We ran PBEsol ΔSCF on r2SCAN+rVV10 geometries on a surface Ir atom (bonded to 9 Ir, and to S of the adsorbate; 0.1 Å above the adsorbate-free surface's top heavy atom) beside reacted H2S (split into S (on Ir) and 2 × H (on Ir)) on bare Ir(111) (coverage 0.98 per nm²) (remark: other products may be lower) and found that its core-level Ir 4f7/2 binding energy (from the Fermi level, calibrated to one measured line) is 60.61 eV and its core-level Ir 4f7/2 binding-energy shift (relative to the substrate's own line) is -0.19 eV. We ran r2SCAN on r2SCAN+rVV10 geometries on a C atom (bonded to H, 2 C and Hf; one of 5 alike) of intact adsorbed HfCp2Me2 on pristine Ru(0001) (adsorbate coverage of 0.99 per nm²) (remark: at best metastable, as a reacted form is lower) and found that its Bader charge of C (ground state) is -0.12 e and its range of the initial-state C 1s shifts over the like atoms (highest less lowest) is 0.06 eV. We ran DFT-r2SCAN on a calcium-for-titanium substitution in rutile titania and found that its distance from the Ca atom to its nearest neighbour, O (charge 0) is 2.13 Å, its displacement of the Ca atom from the lattice site (charge 0) is 0.44 Å, its distance from the Ca atom to its nearest neighbour, O (charge -2) is 2.17 Å and its displacement of the Ca atom from the lattice site (charge -2) is 0.02 Å. When Si–O bond cleavage in Si(OH)$_{3}$-OSi(OH)$_{3}$ (a cluster model of SiO$_{2}$) by HF$_{2}$⁻ in aqueous solution (1 further explicit water, etchant at 1 mol/L, associative path) is calculated with DLPNO-CCSD(T)/CBS//B3LYP-D4 plus ωB97M-V/SMD solvation (remark: this method missed its lab check; with so few waters the separated reactants lie too high, so the etchant seems too reactive), the Gibbs energy of the reactant complex relative to the separated reactants (25 °C) is -6.9 kJ/mol, the Gibbs energy of the first transition state relative to the separated reactants (Si-F forms, 25 °C) is 28.4 kJ/mol, the Gibbs energy of the intermediate relative to the separated reactants (adduct, 25 °C) is 16.2 kJ/mol, the Gibbs energy of the second transition state relative to the separated reactants (Si-O breaks and H transfer, 25 °C) is 30.2 kJ/mol and the Gibbs energy of the product complex relative to the separated reactants (25 °C) is -1.0 kJ/mol. When a Ga atom (bonded to 4 O at 1.80 to 1.88 Å) in low-density a-InGaZnO$_{4}$ (ρ = 4.75 g/cm³) (pristine, quenched model 3) is calculated with HSE06 on r2SCAN geometries (remark: such values missed their lab check; a learned potential made the glass), the quadrupole coupling C_Q of ⁷¹Ga is -12.4 MHz. We ran HSE06 on r2SCAN geometries on an In atom (bonded to 5 O; to 6 O without the defect; 2.44 Å from the defect) at an O vacancy (charge +2; the missing O was bonded to 1 In and 3 Zn; nearest metals Zn at 2.0 Å, Zn at 2.3 Å, In at 2.4 Å, Zn at 2.6 Å and Zn at 3.3 Å) in a-InGaZnO (In:Ga:Zn = 1:1:4) (remark: such values missed their lab check, which had only other elements; a learned potential made the glass) and found that its quadrupole coupling C_Q of ¹¹⁵In is -407 MHz. We ran r2SCAN+rVV10 on the reaction BH3(g) → BH2* + H* (dissociative adsorption; BH2 goes to the Ge atom and H to the Si atom) at the two atoms of one dimer (bare Ge and bare Si) on clean Ge(001)-2×1 (2.56 nm² cell) (remark: not checked against measurements; other bonds change too) and found that its reaction energy (from the separated reactants to the product) is -1.94 eV. We ran r2SCAN + dilute-defect thermodynamics with r2SCAN vibrations on interstitial copper in Cu$_{2}$Al$_{3}$ (P$\bar{3}$m1) (non-split, open-site interstitial, lowest E$_{f}$ of those found) (remark: not checked against measurements) and found that its log10 of the equilibrium concentration per lattice site at 400 °C (stoichiometric crystal) is -2.9, its log10 of the equilibrium concentration per lattice site at 400 °C (0.2 at.% excess Al) is -3.0 and its log10 of the equilibrium concentration per lattice site at 400 °C (0.2 at.% excess Cu) is -2.8. We ran RPBE on rescaled r2SCAN geometries on a freestanding 0.84 nm thick membrane with (0001) surface orientation, made of vanadium disilicide (P6$_{2}$22) (d = 4 ML, current parallel to [10$\bar{1}$0], T = 300 K) (remark: not checked against measurements) and found that its ballistic conductance per width is 3.70 G₀/nm, its ballistic conductance per cross-sectional area is 0.336 ×10¹⁵ S/m², its ratio to the bulk's ballistic conductance per area is 0.819, its ratio to the bulk's conductivity (at the same constant relaxation time) is 1.04 and its share of the ballistic conductance in the majority spin channel is 38 %. We ran transition-state theory on optB88-vdW//r2SCAN+rVV10 on MoOCl4 adsorbed on a full inhibitor layer of 3-hexyne (bound by hexyne → C6H9* + ½ H2; 3.4 per nm²) on bare W(110) surface (at a gas pressure of 10 Pa, in a 1.48 nm² simulation cell) (remark: not checked against measurements; each molecule is taken to wait as the bound ion; the adsorbed precursor is ionized, so this holds only at about one per cell; with estimated vibrations) and found that its log10 of the equilibrium fractional coverage by the intact molecule, ignoring reactions (400 °C) is -1.3. When the gas-phase dissociative electron attachment e⁻ + BMe2Cl → BMe2 + Cl⁻ is calculated with ωB97M-V//ωB97X-D3(BJ) (remark: not checked against measurements), the thermochemical threshold energy at 0 K is 1.84 eV. When the reaction Si-O + H2O → Si-OH + H-O of one molecule with one Si-O bond in La$_{2}$Si$_{2}$O$_{7}$ in non-crystalline form (via the lowest-energy TS located among the bonds studied) is calculated with r2SCAN on r2SCAN+rVV10 geometries (remark: barely checked against measurements; a learned potential made the glass; probably about 0.2 eV too low, to judge by coupled cluster on molecules; the search is unsure in glasses with a metal; the attacked bond doesn't fully break; includes the molecule's move from another atom, where it may react more easily), the activation barrier (from the molecule's lowest state beside the bond) is 0.50 eV.